Simulation summary

tetragonal Ba₂Te₃ in I4₁md was studied in WC (remark: doubtful), where its V/N equals 36.7 A^3/atom.
orthorhombic Al₂GaP₃ in Cmc2₁ was studied in DFT-PBE, where its V/N equals 20.9 A^3/atom.
Within MACE-MPA-0 (machine-learned potential), orthorhombic BaSrTe₄O₁₂ in Amm2 is found to have a V/N of 15.4 A^3/atom.
Within PET-OMAD-S (machine-learned potential), L12 Ag₃Au is found to have a V/N of 16.6 A^3/atom.